Simulation summary

crystal & space group & system & method & remark & surface energy γ [J/m²] \\
\hline
TiNb2Mo3 & P4/mmm & (110) surface, 9.0 Å film & BEEF-vdW & doubtful: it includes the strain energy of another functional's geometry & 2.46 \\
(111)-oriented UGe$_{3}$ surface & Pm$\bar{3}$m & film 7.2 angstroms in thickness & GGA-PBEsol & - & 1.38 \\
MgZrAl & P-62m & (10-10) surface, 6.8 Å film & DFT-LDA & doubtful: it includes the strain energy of another functional's geometry & 1.68 \\
(100)-oriented Hf$_{4}$ZrC$_{2}$N$_{3}$ surface & C2/m & film 18.6 angstroms in thickness & HSE06 hybrid DFT & doubtful: it includes the strain energy of another functional's geometry & 2.92 \\
Cu5Al2 & R-3m & (0001) surface, 14.3 Å film & MACE-MPA-0 (machine-learned potential) & - & 1.30 \\
Fe7Si & I4/mmm & (100) surface, 5.9 Å film & HISS & doubtful: it includes the strain energy of another functional's geometry & 1.85 \\
(110)-oriented Nb$_{5}$Cr$_{4}$Fe surface & P4/mmm & film 8.6 angstroms in thickness & GGA-PBEsol & - & 2.79 \\
W8Cr & I4/mmm & (110) surface, 13.2 Å film & vdW-DF-cx & doubtful: it includes the strain energy of another functional's geometry & 3.78 \\
(110)-oriented Pb$_{3}$Sn$_{2}$S$_{4}$Se surface & I4mm & film 11.7 angstroms in thickness & HISS & doubtful: it includes the strain energy of another functional's geometry & 0.01 \\
(11$\bar{2}$0)-oriented V$_{2}$GaC surface & R$\bar{3}$m & film 8.7 angstroms in thickness & BLYP & doubtful: it includes the strain energy of another functional's geometry & 2.01 \\
Li$_{2}$SnF$_{6}$ (lithium hexafluorostannate) & P4$_{2}$/mnm & (001) face, film 13.8 angstroms in thickness & GGA-PBEsol & - & 0.24 \\
(10$\bar{1}$1)-oriented WRh$_{3}$ surface & P6$_{3}$/mmc & film 6.4 angstroms in thickness & r2SCAN meta-GGA & - & 3.05 \\